First-principles data

According to PET-OMat-S (machine-learned potential), Fe8MnNi in P3m1, No. 156 has a volume of 10.3 Å³ per atom.